Calculated properties

Compound  Space group  System  Functional  Remark  Computed E_g [eV]  experiment
hexagonal SrNiO3  -  under 6 GPa  evGW@r2SCAN  -  3.98  -
ordered GaAs0.2Sb0.8  No. 82  -  HSE12  -  1.14  GaAs0.2Sb0.8 (alloy, F-43m): band gap = 0.68 eV (polycrystal, 300 K, optical)
MgPb3TeS2Se  No. 1  under 1 GPa  hybrid DFT (HSE06)  -  0.98  -
rutile VO2  -  sheared by +2.25% between the [110] and [001] axes  DFT (r2SCAN)  -  0.00  unstrained VO2 (phase not stated): band gap = 0.67 eV (semiconducting state, below transition)
CrCo3Sb4  No. 164  ↑↑ spin arrangement  WC  -  0.00  -
ZrAg3S4  No. 215  -  hybrid DFT (HSE06)  -  0.00  -
TaPdTe4  No. 8  -  rev-vdW-DF2  -  0.00  -
CeNiHg  No. 189  -  hybrid DFT (HSE06)  -  0.00  -
Zr3Pd2NiAl3  P-62m  +1% uniaxial strain along [11-20], other dimensions held  DFT (r2SCAN)  -  0.00  -
ordered GaI0.5Br0.5  No. 12  -0.8% biaxial strain parallel to (001)  vdW-DF-C09  -  0.52  -
Rb2GeBr2I2  No. 139  -  DFT (r2SCAN)  -  1.36  -
HfPtGe  Pnma  +1% biaxial strain in the (010) plane  hybrid DFT (HSE06)  -  0.00  -
SnSi2O6  No. 21  ordering with C222 symmetry, 33% of pairs unlike  DFT (PBEsol)  -  2.71  -
Ca8Te3SeCl8  No. 12  -  DFT (PBEsol)  -  1.73  -
MnCuCo4Sn2  P4/mmm  +0.75% biaxial strain in the (001) plane  hybrid DFT (HSE06)  doubtful: it relaxed to a cell whose proportions differ from the given one's by over 8%  0.00  -
ordered Hg0.8Zn0.2Se0.8Te0.2  No. 44  -  HSEsol  -  0.00  -